Calculations on the Y2ScN3 (10-12) surface in P-3m1 with r2SCAN+rVV10 yield an E_surf of 1.33 J/m^2.

With r²SCAN, we obtain for the (110) surface of In2AlN3 in Cmc21 an E_surf of 1.77 J/m^2.